Computed values

compound, space group, theory, result
C₁₄H₁₇ClO₃S, P2₁, r²SCAN+rVV10, effective hole mass parallel to a 4.5 mₑ; hole effective mass along the b axis 35 mₑ
SrGaF₅, C2/c, r²SCAN+SOC, valence-band spin-splitting energy 0.00 meV; linear spin-splitting coefficient for holes 0.00 eV Å; conduction-band spin splitting Δc 0.00 meV; coefficient α of the linear-in-k spin splitting in the conduction band 0.00 eV Å